At the r²SCAN+rVV10 level, ScZn9Sb2 (space group P321) shows a magnetic moment of 0.00 Bohr magnetons per atom.
According to DFT (PBE), hexagonal Au3Cs (space group P6/mmm) has a magnetic moment of 0.00 Bohr magnetons per atom.
At the DFT (PBEsol) level, Cs2ThCl6 (space group Fm-3m) shows a magnetic moment of 0.00 Bohr magnetons per atom.
At the r2SCAN meta-GGA level, NbO(PO4) (space group Imm2) shows a magnetic moment of 0.00 Bohr magnetons per atom.